| crystal | space group | case | functional | remark | maximum zone-center phonon frequency (no LO-TO splitting) [cm⁻¹] |
|---|---|---|---|---|---|
| Cs2HgClBr3 | Immm, No. 71 | +1% biaxial strain in the (100) plane | DFT (PBEsol) | without LO-TO splitting | 193 |
| SrMgCu2Si2 | P-3m1, No. 164 | - | PET-OMAD-S (machine-learned potential) | without LO-TO splitting | 303 |
| Mo2N | P-31m | on the lattice of V2N | PET-OMat-S (machine-learned potential) | without LO-TO splitting | 775 |
| AuIn3 | Pmm2 | - | PET-MAD-S 1.6 (machine-learned potential) | without LO-TO splitting | 131 |